{"compound": "decomposition of adsorbed Si(CH3)(OC(CH3)(CHC(CH3)(O))) to adsorbed SiOC(CH3)(CHC(CH3)(O)) and adsorbed CH3 on Mo(110)", "method": "harmonic transition-state theory on RPBE//rev-vdW-DF2", "decadic logarithm of the forward rate coefficient in s⁻¹ at 200 °C": -2.7, "decadic logarithm of the forward rate coefficient in s⁻¹ at 300 °C": 0.0, "decadic logarithm of the forward rate coefficient in s⁻¹ at 400 °C": 1.9, "lg(k_rev/s⁻¹) at 300 °C, site-normalised, unit coverages": 4.7}
{"compound": "reaction Ru(MeCp)2* → Ru(cyclo[C(CH2)CHCHCHCH])(MeCp)* + H* on Ru(0001)", "method": "harmonic transition-state theory on RPBE//rev-vdW-DF2", "remark": "the reactant is unbound in this method, so this means little", "decadic logarithm of the forward rate coefficient in s⁻¹ at 200 °C": 7.0, "decadic logarithm of the forward rate coefficient in s⁻¹ at 300 °C": 8.1, "decadic logarithm of the forward rate coefficient in s⁻¹ at 400 °C": 8.9}
{"compound": "reaction Rh(acac)3* → Rh(CH3C(O)CHC(CH2)O)(acac)2* + H* on Rh(111) precovered with 5.1 O per nm²", "system": "1.57 nm² cell, acac: acetylacetonate", "method": "harmonic transition-state theory on optB88-vdW//rev-vdW-DF2", "remark": "the same calculation in rev-vdW-DF2 missed its lab check on clean surfaces' barriers; may be too fast, as any rise to the separated fragments isn't counted", "decadic logarithm of the forward rate coefficient in s⁻¹ at 200 °C": 9.1, "decadic logarithm of the forward rate coefficient in s⁻¹ at 300 °C": 9.8, "decadic logarithm of the forward rate coefficient in s⁻¹ at 400 °C": 10.3}